Computed values

SrCuAlSi₂ [No. 119] by DFT-r2SCAN => unscreened plasma energy of the conduction electrons 3.44 eV, smallest eigenvalue of the unscreened plasma frequency tensor 2.95 eV, first (lowest) plasmon energy 14.62 eV, solar absorptance αs (opaque) 51 %, VLT (10 nm film) 22 %, hyperbolic bandwidth 0.00 eV
ZrSnTe [P4/nmm] by DFT-r2SCAN => unscreened plasma energy of the conduction electrons 2.29 eV, smallest eigenvalue of the unscreened plasma frequency tensor 0.81 eV, first (lowest) plasmon energy 17.27 eV, solar absorptance αs (opaque) 52 %, VLT (10 nm film) 22 %, hyperbolic bandwidth 0.41 eV
Nb₂V₃Al [No. 194] by DFT-r2SCAN => unscreened plasma energy of the conduction electrons 3.78 eV, smallest eigenvalue of the unscreened plasma frequency tensor 3.70 eV, first (lowest) plasmon energy 19.51 eV, localised surface plasmon Q factor (−ε1/ε2) for 633 nm light 0.08, solar absorptance αs (opaque) 37 %, VLT (10 nm film) 17 %
rock salt ScSb by r2SCAN+rVV10 => unscreened plasma energy of the conduction electrons 2.72 eV, first (lowest) plasmon energy 15.69 eV, solar absorptance αs (opaque) 55 %, VLT (10 nm film) 29 %, average imaginary part of the interband relative permittivity (800–2500 nm) 12
Ca₂CuGe₃ [No. 69] by DFT-r2SCAN => unscreened plasma energy of the conduction electrons 2.06 eV, smallest eigenvalue of the unscreened plasma frequency tensor 1.61 eV, first (lowest) plasmon energy 14.00 eV, solar absorptance αs (opaque) 56 %, VLT (10 nm film) 20 %, hyperbolic bandwidth 0.00 eV
Y₂Rh₄ZnGa₃ [No. 115] by DFT-r2SCAN => unscreened plasma energy of the conduction electrons 3.83 eV, smallest eigenvalue of the unscreened plasma frequency tensor 3.12 eV, first (lowest) plasmon energy 13.80 eV, localised surface plasmon Q factor (−ε1/ε2) for 633 nm light 0.21, solar absorptance αs (opaque) 38 %, VLT (10 nm film) 24 %
Sc₂Au₄Zn₃ [No. 12] by DFT-r2SCAN => unscreened plasma energy of the conduction electrons 4.51 eV, smallest eigenvalue of the unscreened plasma frequency tensor 4.09 eV, first (lowest) plasmon energy 11.68 eV, localised surface plasmon Q factor (−ε1/ε2) for 633 nm light 0.57, solar absorptance αs (opaque) 35 %, VLT (10 nm film) 32 %
Mg₇Al₃ [No. 12] by DFT-r2SCAN => unscreened plasma energy of the conduction electrons 7.03 eV, smallest eigenvalue of the unscreened plasma frequency tensor 6.51 eV, first (lowest) plasmon energy 12.38 eV, localised surface plasmon Q factor (−ε1/ε2) for 633 nm light 1.7, solar absorptance αs (opaque) 14 %, VLT (10 nm film) 15 %
Y2PtSn [P21/m] by DFT-r2SCAN => unscreened plasma energy of the conduction electrons 2.45 eV, smallest eigenvalue of the unscreened plasma frequency tensor 1.26 eV, first (lowest) plasmon energy 13.22 eV, localised surface plasmon Q factor (−ε1/ε2) for 633 nm light 0.06, solar absorptance αs (opaque) 47 %, VLT (10 nm film) 30 %
GaBi2 [P6/mmm] by r2SCAN+rVV10 => unscreened plasma energy of the conduction electrons 8.46 eV, smallest eigenvalue of the unscreened plasma frequency tensor 7.99 eV, first (lowest) plasmon energy 13.32 eV, localised surface plasmon Q factor (−ε1/ε2) for 633 nm light 1.6, solar absorptance αs (opaque) 22 %, VLT (10 nm film) 24 %
Ba2La3Si7 [P-62m] by DFT-r2SCAN => unscreened plasma energy of the conduction electrons 2.09 eV, smallest eigenvalue of the unscreened plasma frequency tensor 1.12 eV, first (lowest) plasmon energy 12.39 eV, solar absorptance αs (opaque) 51 %, VLT (10 nm film) 26 %, hyperbolic bandwidth 0.00 eV
Ba₂Pd₅Pt₅ [No. 47] by DFT-r2SCAN => unscreened plasma energy of the conduction electrons 4.25 eV, smallest eigenvalue of the unscreened plasma frequency tensor 3.56 eV, localised surface plasmon Q factor (−ε1/ε2) for 633 nm light 0.24, solar absorptance αs (opaque) 37 %, VLT (10 nm film) 21 %, hyperbolic bandwidth 0.00 eV